1. Fe3PtNi3 (R3m), +1.2% biaxial strain in the (0001) plane: DFT-PBE (remark: doubtful) energy relative to the unstrained structure 3.707 meV per atom